Simulation summary

Hf₃Pd₁₂Cu (P4/mmm)
functional: r2SCAN
permittivity at 633 nm (ε1): 23
permittivity at 633 nm (ε2): 28

ZrFeGa (Imma)
functional: r2SCAN
permittivity at 633 nm (ε1): 0.17
permittivity at 633 nm (ε2): 21

Ag₄Au₄In₃ (Immm)
functional: r2SCAN
permittivity at 633 nm (ε1): -20
permittivity at 633 nm (ε2): 7.9

Ag₄Te₂S (C2/m)
functional: r2SCAN
permittivity at 633 nm (ε1): 7.7
permittivity at 633 nm (ε2): 12

Rh₂SnP (P2₁/c)
functional: r2SCAN
permittivity at 633 nm (ε1): 10
permittivity at 633 nm (ε2): 23

W2FePt (P4/mmm)
functional: r2SCAN
permittivity at 633 nm (ε1): -3.0
permittivity at 633 nm (ε2): 31

VS2 (R-3m)
functional: r2SCAN+rVV10
permittivity at 633 nm (ε1): 6.4
permittivity at 633 nm (ε2): 14

Ba2PtGe (R3m)
functional: r2SCAN+rVV10
permittivity at 633 nm (ε1): -6.0
permittivity at 633 nm (ε2): 7.5

Ag₂SnSbS₄ (Pmn2₁)
functional: r2SCAN+rVV10
permittivity at 633 nm (ε1): 6.8
permittivity at 633 nm (ε2): 14

ScHfAg (C2/m)
functional: r2SCAN
permittivity at 633 nm (ε1): -5.5
permittivity at 633 nm (ε2): 22

CuAl₂ (Pnma)
functional: r2SCAN
permittivity at 633 nm (ε1): -20
permittivity at 633 nm (ε2): 29

Pd₃Pt (I4/mmm)
functional: r2SCAN
permittivity at 633 nm (ε1): -20
permittivity at 633 nm (ε2): 20